Simulation summary

(001) Pt2Mo-type VNi₂ surface (Immm, #71), 7.4 Å thick film by r2SCAN meta-GGA -> work function 4.99 eV
Bi₄Sb₂S₉, isolated sheet by HSE06@PBE -> theoretical band gap 1.25 eV
Ga₄Sb₃Bi (P-4m2, #115), S incorporated on the Sb sublattice (site 2 of 2), site fraction 1/12 by PW91 (remark: doubtful: it includes the strain energy of another functional's geometry) -> substitution energy -0.15 eV
Si₃C₂Ge (C222₁, #20) by HSE03 -> theoretical smallest direct gap 0.789 eV
Bi₂Sb₂S₃Te₃ (Cm, #8), isolated sheet, 1 monolayer by DFT-LDA (remark: doubtful: it includes the strain energy of another functional's geometry) -> energy of formation -0.18 eV per atom
gallium aluminum nitride (GaAl₂N₃) (Cm, #8), neutral vacant N site (site 1 of 6), 36-atom supercell, referenced to the pure elements by SevenNet-l3i5 (machine-learned potential) -> defect formation energy 4.43 eV
indium gallium selenide (InGa₃Se₄) (P3m1, #156), S incorporated on the Se sublattice (site 3 of 4), site fraction 1/16 by PBE+D3 -> theoretical widest gap near the Fermi level 0.549 eV, theoretical gap between filled and empty levels 0.549 eV
CsKTeCl6 (F-43m), neutral Cl vacancy, 36-atom cell by GGA-PBE -> mean outward shift of the defect site's first shell of neighbours -0.305 Å, largest shift of a host atom 0.501 Å